Computed values

| Formula | System | Method | Remark | Result |
|---|---|---|---|---|
| Y-doped polar orthorhombic HfO2 (Pca2₁) with Y on 6.25% of cation sites and charge-compensating vacancies on 1.56% of O sites | biaxially strained (+2%) (001) film, single Hf30Y2O63 SQS, coherent polarization reversal by exchange of the polar and nonpolar spacer layers | r2SCAN+rVV10 | not checked against measurements | energy of the reversed state relative to the start, with the dopants left in place 9.6 meV per formula unit; spontaneous polarization (half the charge switched along c) 41.8 μC/cm² |
| non-crystalline In–Ga–Zn oxide with [In]:[Ga]:[Zn] = 4:1:1 | O atom (bonded to 2 In and 2 Ga; 2.82 Å from the defect) at interstitial H (charge -1; as H on metal; nearest metals Zn at 1.8 Å, In at 1.8 Å, Zn at 3.2 Å, Ga at 3.4 Å and Ga at 3.7 Å) | r2SCAN meta-GGA | not checked against measurements; a learned potential made the glass; usually not the lowest form at this charge; includes a lasting rearrangement of the glass; without the cell's charged background, about 0.2 eV higher per unit of positive charge; with the core hole its sign may differ | initial-state O 1s binding-energy shift (relative to its element's mean in the defect-free film) -0.09 eV; initial-state O 1s binding-energy shift (relative to the same atom without the defect) 0.07 eV |
| amorphous InGaZnO4 with 6.9 OH per nm² | band of the O-H stretch of weakly hydrogen-bonded OH bonded to Ga (one mode per cell) at the reacting site before the step O-H* + Si2Cl6 → O-Si(SiCl3)Cl2* + HCl (SiCl3 = trichlorosilyl), 1.2 nm² cell | r2SCAN+rVV10 | such values missed their lab check in r2SCAN+rVV10; one small patch, and a learned potential made the glass; rough for a hydrogen-bonded group | anharmonic wavenumber (Morse estimate) 3491 cm-1 |
| atomic fluorine occupying a subsurface interstice of silicon/titanium-terminated Ti5Si3(0001) | energetically most favourable site up to 2.15 Å into the slab, at 2.1 F atoms per square nanometre | rev-vdW-DF2 | not fully relaxed | largest displacement of a host atom 0.06 Å; strain energy of the host lattice 0.10 eV |
| initially clean Cu(111) surface with F at a coverage of 4.6 × 10¹⁴ cm⁻² | recoil ejection of Cu from the surface, θ = 0° kick along the outward normal to Cu, anchored by 9 Cu-Cu and 1 Cu-F bonds, 1.45 Å below the highest atom, 0.66 nm² cell, 0 K | r2SCAN molecular dynamics | this method missed its lab check on differences between elements' cohesive energies; may be off, as the trajectory didn't conserve energy well; it probably has to squeeze past another atom | threshold recoil energy 5.50 eV; ratio of the threshold recoil energy to the frozen-atom removal energy 1.21 |
| aqueous cleavage of the Si-N bond of Si(OSiH3)(NH2)2-NHSiH3 (a cluster model of silicon oxynitride) by HO2⁻ (keeping its O-O bond) | 3 additional explicit H₂O, etchant at 1 mol L⁻¹, associative reaction path | ωB97M-V/C-PCM//B3LYP-D4 | this method missed its lab check; the change with temperature is unreliable; ωB97M-V's Si-N barriers are far below those from measured etch rates | log10 of the Eyring rate per bond in s⁻¹ (80 °C, 1 mol/L of etchant) 3.7 |
| thermal Pt ALD on Pt(111) with [Pt(CH3)2(cod)] as precursor and O3 as co-reactant | doses: 10 Pa for 2 s then 100 Pa for 10 s, with 5 s purges, cod: 1,5-cyclooctadiene | a mean-field microkinetic model on r2SCAN+rVV10//rev-vdW-DF2 (worse than guessing on published processes) | this model missed its lab check; depends on steps whose barriers are unknown; the precursor already loosens a ligand as it lands; the model has no sink for the precursor's carbon, so any that stays limits growth; no sign that the precursor is stable; saturation is unsure, as dense layers rebuild the surface | highest temperature of the ALD window (scanned from 50 to 400 °C) 400 °C |
| amorphous Ta2O5 with a surface OH density of 4.7 nm⁻² | surface Ta atom (bonded to 5 O, and to Cl of the adsorbate; 1.9 Å below the adsorbate-free surface's top heavy atom) beside reacted HCl (split into Cl (on Ta) and H (on O)), θ = 0.79 nm⁻² | PBEsol ΔSCF on r2SCAN+rVV10 geometries | its lab check passed, but had no case like this; one small patch, and a learned potential made the glass; the surface is metastable, as it has a lower form; other products may be lower; less sure for a transition metal in a compound | core-level Ta 4f7/2 binding-energy shift (relative to the substrate's own line) 0.04 eV |